Computed values

## RhPdBe2 (P4/mmm, No. 123)
r2SCAN meta-GGA results
electron-phonon resistivity at 300 K: 4.8 micro-ohm cm

## chalcopyrite LiAlTe2
r2SCAN meta-GGA results
calculated smallest valence-to-conduction band separation at the same k-point: 2.78 eV

## Li2TaSbO6 (R3, No. 146)
r2SCAN meta-GGA results
r2SCAN-calculated ε_inf: 4.22

## KLi2BN2 (I4/mmm, No. 139)
HSE06 hybrid DFT results
net magnetization: 0.00 μB/atom

## YAlSn (Cmcm, No. 63)
anisotropic Eliashberg theory in r²SCAN results
anisotropic Eliashberg Tc (r2SCAN): 0.0 K

## SiI2 (P-3m1, No. 164)
r²SCAN+D4 results
electron effective mass for density of states calculations: 0.45 m_0
minimum energy separation to the next conduction band for states near the CBM: 0.36 eV
smallest principal value of the conduction-band effective mass tensor: 0.25 m_0
m*e along the heaviest axis: 1.84 m_0
energy separation to the next conduction band at the CBM: 0.42 eV
m*_DOS,h: 5.13 m_0

## orthorhombic KAlO2
r2SCAN meta-GGA results
high-frequency dielectric constant: 2.59
frequency of the lowest-lying optical mode: 22 cm-1
maximum zone-center phonon frequency with LO-TO splitting: 932 cm-1
frequency of K vibrating in phase with its periodic images: 142 cm-1

## Cs2Mo2O7 (C2/c, No. 15)
r2SCAN meta-GGA results
D_calc: 3.92 g/cm^3
energy of cohesion: 5.19 eV atom⁻¹

## LuSc2Ru (I-42m, No. 121)
r2SCAN meta-GGA results
E_form: -0.35 eV atom⁻¹

## CsGeIBr2 (P3_1, No. 144)
r²SCAN+rVV10 results
net magnetization: 0.00 μB/atom

## half-Heusler YPdBi
r2SCAN meta-GGA results
V/N: 24.9 Å^3/atom

## RhBe2 (I4/mmm)
isotropic Eliashberg theory in PBEsol results
superconducting transition temperature from isotropic Eliashberg theory: 0.2 K
experiment: RhBe2 (phase not stated): superconducting temperature = 1.37 K

## PoTe (Fm-3m)
r²SCAN+rVV10 results
net magnetization: 0.00 μB/atom

## Cr2SeCl2 (P6_3/mmc, No. 194)
r²SCAN+rVV10 results
V/N: 20.6 Å^3/atom

## ZrNi2Si2 (I4/mmm, No. 139)
r2SCAN meta-GGA results
D_calc: 6.48 g/cm^3
energy above the lowest-energy combination of other phases: -43 meV atom⁻¹
energy of cohesion: 5.71 eV atom⁻¹
electronic density of states at the Fermi level N(EF): 0.51 per eV per atom

## Cs3GaWO6 (Cmc2_1, No. 36)
r2SCAN meta-GGA results
high-frequency dielectric constant: 2.81
lowest zone-centre optical mode frequency: 18 cm-1
maximum zone-center phonon frequency with LO-TO splitting: 940 cm-1

## LiCuF4 (I4/mcm, No. 140)
r2SCAN meta-GGA results
net magnetization: 0.00 μB/atom

## Rb2Pd(CN)4 (P-1, No. 2)
HSE06 hybrid DFT results
remark: without LO-TO splitting
highest optical phonon frequency at Γ: 2260 cm-1

## Cs3BeI4Br (I4/mcm, No. 140)
r2SCAN meta-GGA results
net magnetization: 0.00 μB/atom

## RuCuBe2 (P4/mmm, No. 123)
r2SCAN meta-GGA results
E_form: -0.30 eV atom⁻¹

## Cs2AgPdCl5 (P4/mmm, No. 123)
HSE06 hybrid DFT results
net magnetization: 0.00 μB/atom

## Pb2SnGeS4 (Cm)
r2SCAN meta-GGA results
E_form: -0.52 eV atom⁻¹

## NiSi2P3 (Imm2)
a learned potential, at 300 K with vibrations, on a structure that the potential relaxed and DFT didn't results
MLIP atomic volume at room temperature with phonon contributions: 17.14 Å^3/atom

## KBi(CO3)2 (C2/c, No. 15)
HSE06 hybrid DFT results
calculated smallest valence-to-conduction band separation at the same k-point: 5.64 eV
calculated Eg^SOC: 4.73 eV
D_calc: 4.18 g/cm^3
energy above the lowest-energy combination of other phases: -26 meV atom⁻¹

## Cs2SnO3 (Cmcm, No. 63)
r²SCAN+rVV10 results
E_form: -1.83 eV atom⁻¹

## Rb2NaRhF6 (Fm-3m, No. 225)
r²SCAN+rVV10 results
net magnetization: 0.00 μB/atom

## MgAsH (Ama2, No. 40)
at 0 K, r²SCAN results
largest linear electro-optic coefficient at constant strain: 1.08 pm/V
maximum clamped electro-optic figure of merit n³r: 14.4 pm/V
n³r^S/ε in the optimum orientation (ε ∥ applied field): 1.51 pm/V

## LiZrSe2 (P-3m1)
r²SCAN+rVV10 results
transparency bandwidth above the lowest plasmon energy: 0.23 eV
spectral bandwidth of optical hyperbolicity: 0.86 eV
CIE 1976 a,b chroma: 16
L*: 63
a* (redness/greenness): -13
yellowness (b*): 10

## MnRhZn2 (Fm-3m)
r2SCAN meta-GGA results
V/N: 13.6 Å^3/atom

## antiperovskite La3AlN
r²SCAN+rVV10 results
V/N: 26.3 Å^3/atom

## IrI2Cl (C2/m)
r²SCAN+rVV10 results
E_form: -0.36 eV atom⁻¹

## BaO (R3m, No. 160)
DD-r²SCANH with spin-orbit coupling results
calculated band gap Eg: 4.39 eV
experiment: BaO (NaCl structure, Fm-3m): band gap = 3.98 eV (2 K, direct, at X)